Calculated properties

formula	symmetry	system	functional	remark	electric dipole moment of one repeat length of step (positive for work function change ΔΦ < 0) [D]
TiN	Fm-3m	open step along [11-2] on the Ti-ended (111) surface, unreconstructed, one layer high, from the vicinal (375) surface with terraces 7.4 Å wide, lowest-energy edge termination in PBEsol at midway chemical potentials, whose least coordinated atom is Ti with 3 neighbours, with 1 more N atom per period than the crystal and its terraces would have	DFT-PBEsol	such dipoles came out smaller than the few measured ones	0.870
Rh	Fm-3m	step along [001] on the (110) surface, unreconstructed, one layer high, from the vicinal (430) surface with terraces 9.3 Å wide	r2SCAN+rVV10 on rescaled PBEsol geometries	run without spin, though a magnetic state lies lower; rough, as it depends on the slab's thickness; such dipoles came out smaller than the few measured ones	0.012
NiSi2	-	loosely packed step along the [11-2] direction on the (111) facet, CaF2-type, unreconstructed vicinal (597), 13.3 Å wide terraces terminated by a complete Si-Ni-Si trilayer, stoichiometric monolayer-high step, lowest-energy edge (PBEsol, midpoint of the chemical potential range), least coordinated atom Si (CN = 5)	r2SCAN+rVV10 on rescaled PBEsol geometries	such dipoles came out smaller than the few measured ones	-0.453
CoSi2	-	loosely packed step along the [11-2] direction on the (111) facet, fluorite structure, unreconstructed, terraces terminated by a complete Si-Co-Si trilayer, single-layer step, from vicinal (597) with terrace width 13.2 Å, third most stable edge termination in PBEsol at mid-range chemical potentials, lowest-coordinated atom 4-fold Co, Si deficit of 1 per period relative to bulk plus terraces	RPBE on rescaled PBEsol geometries	such dipoles came out smaller than the few measured ones	0.792